* O₄SbSc (Cmmm, no. 65), +5.4% shear deformation between [001] and [010]: WC electron effective mass 0.33 m_e
* Cr₂O₃ (R3̄c, no. 167), +1% equibiaxial strain in (101̄0): r2SCAN (remark: doubtful) electron effective mass 2.40 m_e
* C₄Fe₃Ru (R3, no. 146): AM05 (remark: doubtful: the gap is so narrow that the bands may be inverted) electron effective mass 1.30 m_e
* CdMgSe₂ (Cm, no. 8), in the CdMnSe₂ lattice: LDA electron effective mass 0.12 m_e
* Cs2ClBr (Fm-3m): RPBE electron effective mass 0.46 m_e
* fluorite TiO2 (Fm-3m): RPBE electron effective mass 0.74 m_e [experiment: TiO2 (anatase, I41/amd): electron mass = 1 m_e (single crystal)]
* Hf8O13 (R-3), +0.8% biaxial strain in the (10-10) plane: PBE (remark: doubtful) electron effective mass 0.72 m_e
* LiMnO₂ (P1̄, no. 2): PBE electron effective mass 1.94 m_e
* willemite-II N₄Si₃: PBEsol electron effective mass 0.61 m_e [experiment: N4Si3 (amorphous): electron mass = 0.5 m_e (film, approximate value)]
* Ba₂O₆TiZr (P4/mmm, no. 123): RPBE (remark: doubtful) electron effective mass 0.72 m_e
* GeO₆Ti₂ (C222, no. 21): PBE (remark: doubtful) electron effective mass 1.58 m_e
* Be3HgO4 (I-42m): r2SCAN electron effective mass 0.33 m_e